Computed values

Task: estimate the r2SCAN+rVV10 result for InS (101) covered by AlN (0001)A.
Answer: separation work 2.48 J m⁻², smallest cross-interface atomic separation 2.16 Å and interface dipole potential -1.47 eV

Task: estimate the r2SCAN+rVV10 result for YOF (0001) covered by TmTl (111).
Answer: smallest cross-interface atomic separation 2.25 Å and interface dipole potential 1.16 eV

Task: estimate the r2SCAN+rVV10 result for Ag (100) covered by MgAl2O4 (100) (remark: an idealized interface; this method failed its lab check).
Answer: frozen-ion A/C of the interface 0.5 m²/F and ΔEOT (frozen ions) 0.2 Å

Q: What does r²SCAN give for HfO2 with a largely disordered SrW overlayer, with 2 interfacial O atoms per nm² (remark: a learned potential made the glass; this method failed its lab check)?
A: The effective work function (EWF) is 3.301 eV.

Q: What does HSE06+SOC give for the Hg0.625Cd0.375S/Zn0.4375Mg0.5625Se interface on a (001) InP substrate?
A: The conduction-band offset (Zn0.4375Mg0.5625Se minus Hg0.625Cd0.375S) is 1.620 eV, the valence-band offset (Hg0.625Cd0.375S minus Zn0.4375Mg0.5625Se) is 0.298 eV, the calculated E_g(Hg0.625Cd0.375S) is 0.926 eV and the calculated E_g(Zn0.4375Mg0.5625Se) is 2.843 eV.

Task: estimate the r2SCAN with HSE06 band edges result for HfN/diamond (100) (remark: this method failed its lab check).
Answer: barrier height Φ_Bn 4.69 eV and barrier height Φ_Bp 0.61 eV

Task: estimate the HSE06+SOC result for Ge/Hg0.1875Zn0.1875Mg0.625S0.625Se0.375 on GaAs(110).
Answer: valence-band offset (Ge minus Hg0.1875Zn0.1875Mg0.625S0.625Se0.375) 2.102 eV, calculated E_g(Ge) 0.711 eV and calculated E_g(Hg0.1875Zn0.1875Mg0.625S0.625Se0.375) 2.673 eV

Q: What does r²SCAN give for B_Si at the NiSi(001)/Si(001) interface (sheet concentration of 0.56×10¹⁴ atoms/cm²) (remark: another sort of site lies lower; the contact is strongly strained; an idealized interface; this method failed its lab check)?
A: The dopant segregation energy (interface minus Si bulk) is -0.65 eV and the E(solute at interface) − E(solute in bulk NiSi) is -1.28 eV.

Q: What does r2SCAN+rVV10 give for a Sc (0001)/Fe2P-structured Pd2Si (11−21) stack?
A: The interfacial spacing d is 2.01 Å.

Q: What does r2SCAN+rVV10 give for a Tl (0001)/C (111) (diamond type) stack?
A: The interfacial spacing d is 2.85 Å.

Task: estimate the HSE06+SOC result for Al0.0625Ga0.9375As0.0625Sb0.9375/InAs on AlAs0.3125Sb0.6875(001).
Answer: conduction-band offset (InAs minus Al0.0625Ga0.9375As0.0625Sb0.9375) -0.917 eV, valence-band offset (Al0.0625Ga0.9375As0.0625Sb0.9375 minus InAs) 0.565 eV, calculated E_g(Al0.0625Ga0.9375As0.0625Sb0.9375) 0.665 eV and calculated E_g(InAs) 0.312 eV

Q: What does r²SCAN give for VNi3/Si (111)?
A: The interfacial energy is -0.35 J m⁻².